First-principles data

We ran PW6B95-D3(BJ)//ωB97X-D3(BJ) on the reactant complex of the gas-phase reaction Ru(C2H5)Cp(CO) + Si(NH2)(OSiH3)3 → RuH(NHSi(OSiH3)3)(C2H5)Cp(CO) (singlet; second reactant: a molecular model of an amino group on oxide; surface modeled: silicon oxynitride) (remark: not checked against measurements) and found that its enthalpy at 298 K with respect to the infinitely separated reactants is -53.7 kJ mol⁻¹.
We ran ωB97M-V//ωB97X-D3(BJ) on the pre-reaction complex of the gas-phase oxidative addition Rh(Me-amd)(CO)2 + HF → RhH(Me-amd)F(CO)2 (singlet; Me-amd: N,N'-dimethylacetamidinate) (remark: not checked against measurements) and found that its enthalpy at 298 K with respect to the infinitely separated reactants is -40.3 kJ mol⁻¹.
When the reactant complex of the gas-phase reaction MoH2Cp2 + HOSiH2OSiH2OH → MoH(OSiH2OSiH2OH)Cp2 + H2 (singlet; path: direct proton transfer from the second OH; second reactant: a molecular model of a pair of neighbouring silanols; surface modeled: silica) is calculated with ωB97M-V//ωB97X-D3(BJ) (remark: not checked against measurements), the enthalpy at 298 K with respect to the infinitely separated reactants is -58.8 kJ mol⁻¹.
When the product complex of the gas-phase abstraction HfF4 + SiCl3 → HfF3 + SiCl3F (doublet) is calculated with PBE0-D3(BJ)//ωB97X-D3(BJ) (remark: not checked against measurements; strong spin-orbit coupling is left out), the enthalpy at 298 K with respect to the infinitely separated reactants is -21.5 kJ mol⁻¹.
We ran r2SCAN-D4//ωB97X-D3(BJ) on the reactant complex of the gas-phase abstraction Mo((CH3)3CN)2(N(CH3)2)2 + OH → Mo((CH3)3CN)2(CH3NCH2)(N(CH3)2) + H2O (doublet) (remark: not checked against measurements) and found that its enthalpy at 298 K with respect to the infinitely separated reactants is -168.7 kJ mol⁻¹.
When the BCl3···CH3SH precursor complex on the gas-phase protolysis pathway to BCl2SCH3 + HCl (singlet spin state) is calculated with ωB97M-V//ωB97X-D3(BJ) (remark: not checked against measurements), the enthalpy at 298 K with respect to the infinitely separated reactants is -32.7 kJ mol⁻¹.
We ran PW6B95-D3(BJ)//ωB97X-D3(BJ) on a ligand-transfer intermediate in the gas-phase reaction TaH(CH3)3Cl + BH3 → TaH2(CH3)3 + BH2Cl (total spin 0, having both the existing and the new bonds) (remark: not checked against measurements) and found that its enthalpy at 298 K with respect to the infinitely separated reactants is -97.9 kJ mol⁻¹.
When the MoBr4···H2O2 precursor complex on the gas-phase protolysis pathway to Mo(OOH)Br3 + HBr (triplet state) is calculated with ωB97M-V//ωB97X-D3(BJ) (remark: not checked against measurements), the enthalpy at 298 K with respect to the infinitely separated reactants is -56.6 kJ mol⁻¹.